Calculated properties

r²SCAN+D3(BJ) gives Ta2CrS6 (space group C2/m) a calculated band gap of 0.00 eV.
PET-OMAD-S (machine-learned potential) predicts that Ba2Sr2Pd2Au (space group R3m) has a transverse speed of sound in a polycrystal of 1.427 km/s and an elastic Debye temperature of 151.6 K.
r2SCAN predicts that K substituting for Hf (15-fold site) in Hf5Si3 (space group P63/mcm) (1 in 20) has a substitution energy of 4.41 eV.
r2SCAN gives ZnVO3(010) (space group Cmcm) (20.3 Å thick) an electron affinity of 4.46 eV.